According to r²SCAN ΔSCF, the O atom (of those within 4 Å) whose 1s level changes most at an O vacancy (charge +2) in non-crystalline In–Ga–Zn oxide with [In]:[Ga]:[Zn] = 2:1:2 (remark: not checked against measurements; a learned potential made the glass; without the cell's charged background, about 0.2 eV higher per unit of positive charge; some sites include a lasting rearrangement of the glass) has a site-averaged O 1s CLS (16 sites, site BE minus mean O BE in the defect-free film) of 0.25 eV, an O 1s binding energy minus its mean over O atoms in the defect-free film, lowest of 16 sites of -0.72 eV and a XPS binding-energy shift of O 1s from the oxygen average in the defect-free film (highest value among 16 sites) of 0.86 eV. At the HSE06 ΔSCF on r²SCAN geometries level, an O atom (neighbours Ga at 1.89 Å (which has 4 O), Ga at 1.92 Å (4 O), In at 2.20 Å (5 O), Zn at 2.20 Å (5 O); 2.54 Å from the defect) at an O vacancy (charge +2; the missing O was bonded to 3 In and 1 Ga; nearest metals Ga at 2.2 Å, In at 2.2 Å, In at 2.3 Å, In at 2.6 Å and Ga at 3.4 Å) in InGaZnO4 in the amorphous phase (remark: not checked against measurements; a learned potential made the glass; without the cell's charged background, about 0.2 eV higher per unit of positive charge) shows a core-electron binding energy shift ΔCEBE of O 1s from the O mean in the defect-free film of 1.31 eV. According to PBEsol ΔSCF on r²SCAN geometries, the v_O-Ge_Si associate in alpha-quartz SiO2 (charge 0, atom: O with 1 Si at 1.61 Å and 1 Ge at 1.78 Å, 1.8 Å from the defect) (remark: such values missed their lab check) has an O 1s core-level binding energy shift from the defect-free crystal of -0.79 eV. At the LAK ΔSCF on r²SCAN geometries level, an O atom (neighbours Ga at 1.81 Å (which has 4 O), In at 2.08 Å (6 O), In at 2.24 Å (5 O); 3.18 Å from the defect) at interstitial H (charge -1; as H on metal; nearest metals In at 1.7 Å, In at 3.1 Å, In at 3.3 Å, Ga at 3.6 Å and Zn at 3.7 Å) in non-crystalline In–Ga–Zn oxide with [In]:[Ga]:[Zn] = 3:1:2 (remark: not checked against measurements; a learned potential made the glass; usually not the lowest form at this charge; without the cell's charged background, about 0.2 eV higher per unit of positive charge) shows a core-electron binding energy shift ΔCEBE of O 1s from the O mean in the defect-free film of -0.22 eV. According to HSE06 ΔSCF on r²SCAN geometries, an O atom (of a hydroxyl; neighbours Zn at 1.98 Å (which has 5 O), Zn at 1.99 Å (4 O); H at 0.973 Å; 0.97 Å from the defect) at interstitial H (charge -1; as a hydroxyl; nearest metals Zn at 2.2 Å, Zn at 2.4 Å, Zn at 2.4 Å, Ga at 2.6 Å and In at 2.9 Å) in non-crystalline In–Ga–Zn oxide with [In]:[Ga]:[Zn] = 1:1:4 (remark: a learned potential made the glass; it may ionize in a larger cell; metals trap two of the electrons, and in HSE06 such forms are almost never as stable as charge +1; without the cell's charged background, about 0.2 eV higher per unit of positive charge) has a core-electron binding energy shift ΔCEBE of O 1s from the O mean in the defect-free film of 0.91 eV. According to r²SCAN ΔSCF on r²SCAN+rVV10 geometries, an O atom (bonded to S) of intact adsorbed MeSO3H on amorphous Al2O3 with 7.2 OH per nm² (coverage 0.90 per nm²) (remark: not checked against measurements; one small patch, and a learned potential made the glass; the surface is metastable, as it has a lower form; at best metastable, as a reacted form is lower) has an O 1s CLS w.r.t. the S-bound O site of gas-phase MsOH of -0.78 eV, an initial-state part of the O 1s shift (relative to O bonded to S in gaseous MeSO3H) of 0.11 eV and a final-state (screening) part of the O 1s shift (relative to O bonded to S in gaseous MeSO3H) of -0.89 eV. At the PBEsol ΔSCF on r²SCAN geometries level, the H_i-Mg_Hf associate in monoclinic HfO2 (P2_1/c) (charge -1, atom: O with 1 H at 0.99 Å, 2 Hf at 2.13 to 2.23 Å and 1 Mg at 2.25 Å, 1.0 Å from the defect) (remark: such values missed their lab check) shows a ΔEB(O 1s) relative to the same site in the perfect lattice of 1.16 eV and an O 1s XPS chemical shift vs. the mean of all oxygen sites in the defect-free crystal of 0.93 eV. At the HSE06 ΔSCF on r²SCAN geometries level, an O atom (neighbours Zn at 1.99 Å (which has 5 O), In at 2.01 Å (4 O), In at 2.07 Å (5 O); 2.66 Å from the defect) at an O vacancy holding one H (charge +1; as H on metal; the missing O was bonded to 2 In and 1 Ga; nearest metals Ga at 1.6 Å, In at 2.1 Å, In at 2.9 Å, In at 3.1 Å and Ga at 3.2 Å) in non-crystalline In–Ga–Zn oxide with [In]:[Ga]:[Zn] = 4:2:3 (remark: not checked against measurements; a learned potential made the glass; without the cell's charged background, about 0.2 eV higher per unit of positive charge) shows a core-electron binding energy shift ΔCEBE of O 1s from the O mean in the defect-free film of -0.35 eV. At the r²SCAN ΔSCF level, an O atom (neighbours In at 2.10 Å (which has 6 O), In at 2.13 Å (5 O), In at 2.20 Å (6 O), In at 2.48 Å (6 O); 2.49 Å from the defect) at interstitial H (charge -1; as H on metal; nearest metals In at 1.8 Å, In at 2.0 Å, Ga at 2.8 Å, In at 3.0 Å and Ga at 3.7 Å) in indium gallium oxide (amorphous, 3 In per 1 Ga) (remark: not checked against measurements; a learned potential made the glass; usually not the lowest form at this charge; without the cell's charged background, about 0.2 eV higher per unit of positive charge) shows a core-electron binding energy shift ΔCEBE of O 1s from the O mean in the defect-free film of -0.65 eV. At the PBEsol ΔSCF on HSE06 geometries level, an O atom (bonded to 3 Al at 1.78 to 1.82 Å; 1.4 Å into the amorphous Al2O3 from the interface) in a stack of Al2O3/InAs(001) stack (In-terminated substrate) (remark: atoms' shifts narrowly missed their lab check; one small model of the interface) shows an O 1s core-level shift with respect to the mean binding energy in the a-Al2O3 interior of 0.09 eV, an initial-state shift ΔEB of the O 1s level relative to its mean in the interior of the amorphous Al2O3 of 0.34 eV and an electronic relaxation contribution to the O 1s BE shift from the average over interior oxygen atoms of the amorphous Al2O3 of -0.25 eV. According to HSE06 ΔSCF on r²SCAN+rVV10 geometries, an O atom (in Cl2HMoO2; bonded to Mo, and to Si of the surface) of reacted MoO2Cl2 (turned into Cl2HMoO2 (with H from the slab, on Si)) on hydrogen-passivated Si(110) surface with one H per outermost Si atom (coverage 0.80 × 10¹⁴ cm⁻²) (remark: not checked against measurements; other products may be lower; less sure, as electrons probably drifted into a level that the hole pulls down) has an O 1s CLS vs. Mo-bonded O in gas-phase MoO2Cl2 of -2.33 eV. According to PBEsol ΔSCF on HSE06 geometries, an O atom (bonded to 1 Si at 1.53 Å; 0.0 Å from the defect's centre; 3.6 Å into the amorphous SiO2 from the interface) at an O dangling bond (backed by one Si) (charge -1; 3.6 Å into the amorphous SiO2 from the interface) in a stack of SiO2/Si(110) stack (structure 2) (remark: atoms' shifts narrowly missed their lab check; one small model of the interface) has an O 1s binding energy shift relative to the average inside the defect-free amorphous SiO2 of -4.72 eV, an initial-state contribution to the O 1s core-level shift relative to the mean line position inside defect-free amorphous SiO2 of -4.06 eV and a core-hole relaxation contribution to the O 1s chemical shift vs. the defect-free a-SiO2 interior average of -0.66 eV.